Computed values

dissociation of adsorbed N2H4 into adsorbed NH2NH and H on N(CH3)2-precovered Mo(110) (2.7 N(CH3)2 per nm²), simulation cell of 1.12 nm² in the surface plane by harmonic transition-state theory on r²SCAN+rVV10//rev-vdW-DF2 (remark: the same calculation in rev-vdW-DF2 missed its lab check on clean surfaces' barriers) → log10(kf/s⁻¹) at 200 °C 10.0, log10(kf/s⁻¹) at 300 °C 10.5, log10(kf/s⁻¹) at 400 °C 10.8, log10 kb (s⁻¹ per site, unit coverages) at 300 °C -4.0
dissociation of adsorbed CHCHCCHCHCHCO into adsorbed CHCHCCHCHCHC and O on Rh(100) by harmonic transition-state theory on RPBE//rev-vdW-DF2 → log10(kf/s⁻¹) at 200 °C -2.6, log10(kf/s⁻¹) at 300 °C 0.1, log10(kf/s⁻¹) at 400 °C 2.0, log10 kb (s⁻¹ per site, unit coverages) at 300 °C 1.9
the reaction Ir(CH2CHCHCH2)(Cp)* → Ir(CH2CHCCH2)(Cp)* + H* on Ir(211) precovered with 7.7 NH per nm², 1.82 nm² cell by harmonic transition-state theory on optB88-vdW//rev-vdW-DF2 (remark: the same calculation in rev-vdW-DF2 missed its lab check on clean surfaces' barriers; the barrier may be too high, as the path starts above the reactants' lowest state; may be too fast, as any rise to the separated fragments isn't counted) → log10(kf/s⁻¹) at 200 °C 1.9, log10(kf/s⁻¹) at 300 °C 3.8, log10(kf/s⁻¹) at 400 °C 5.2